Calculated properties

compound & case & functional & remark & result \\
\hline
clean beta-phase Mo2N(001) substrate after HfCl4 adsorption & coverage 0.69 per nm², intact & vdW-DF2 & the surface is metastable, as it has a lower form & length of the shortest adsorbate-to-surface Hf-Mo bond 3.01 angstrom \\
HfCp2Cl2 adsorbed on bare Mo(110) & coverage 0.89 per nm², intact & r2SCAN+rVV10 & at best metastable, as a reacted form is lower in r2SCAN+rVV10 & length of the shortest adsorbate-to-surface Hf-Mo bond 3.22 angstrom; length of the shortest adsorbate-to-surface Cl-Mo bond 2.51 angstrom; largest adsorption-induced change in Hf-Cl bond length 0.299 angstrom; largest adsorption-induced change in Hf-C bond length 0.039 angstrom; largest adsorption-induced change in C-H bond length 0.021 angstrom \\